DFT results

| Crystal | Space group | Case | Method | Remark | Result |
|---|---|---|---|---|---|
| intermetallic Au₂InSn₃ | P-4m2, No. 115 | - | MACE-MPA-0 (machine-learned potential) | - | average volume per atom 25.8 Å^3/atom |
| Cu2Pb3GeAs6 | P1 | - | DFT (PBEsol) | - | average volume per atom 25.6 Å^3/atom |
| In₃AlN₃P | P3m1, No. 156 | - | DFT (PBEsol) | - | heat of formation -0.16 eV/atom |
| K2MoCl4Br2 | I4/mmm | - | DFT (PBEsol) | - | frequency of the lowest Γ-point optical mode (negative values denote imaginary frequencies) -36.54 cm^-1 |
| Rb2AcBiS4 | P2/m | - | LDA+SOC | - | calculated minimum vertical band gap 1.708 eV |
| GaAl₂BAs₄ | Amm2, No. 38 | - | DFT (PBEsol) | - | hole effective mass m_h* harmonically averaged over directions 0.165 m_0; G_VRH 48.37 GPa; Hill Young's modulus E_H 120.7 GPa; Poisson's ratio (Hill) 0.248; empirically estimated Vickers hardness 7.304 GPa |
| B20 ruthenium monosilicide | - | uniaxial strain ε = +1% along [110] | SOGGA11 | without LO-TO splitting | highest optical phonon frequency at Γ 437 cm^-1 |
| CdHg3S2Te2 | R3m | - | DFT (r2SCAN) | - | lattice constant a 4.418 Å; c-axis lattice parameter 43.36 Å; calculated density 7.024 g/cm^3; mean nearest-neighbour distance 2.656 Å |